| formula | case | functional | remark | N 1s core-level binding energy (CLBE, from the surface's pre-adsorption vacuum level, aligned to one measured peak) [eV] | ΔBE(N 1s) vs. the substrate peak [eV] | initial-state contribution to the N 1s core-level shift relative to the substrate peak [eV] | screening component of the substrate-referenced nitrogen 1s binding-energy shift [eV] |
|---|---|---|---|---|---|---|---|
| β-Si3N4(0001) surface with 6.0 NH2 and 6.0 NH groups per nm² | surface N atom (bonded to 2 H and 2 Si; donating 2 H bonds to N; 1.4 Å below the adsorbate-free surface's top heavy atom) beside intact adsorbed TiI4, at a coverage of 0.67/nm² | r2SCAN ΔSCF on r2SCAN+rVV10 geometries | its lab check passed, but had no case like this; a bond of the surface opens | 403.05 | 2.63 | 2.19 | 0.44 |